First-principles data

PBE run on ordered AlP₀.₅As₀.₅ (112̄0) (space group P3m1), t_film = 4.0 Å finished: specific surface energy = 0.60 J/m^2